Au$_3$CuNi$_6$Zn$_2$ (C2/m, monoclinic); rev-vdW-DF2 (remark: doubtful: it includes the strain energy of another functional's geometry); Ni$_2$AuZn–Ni$_2$AuCu mixing energy (P4/mmm endmembers as reference) 6.524 meV per atom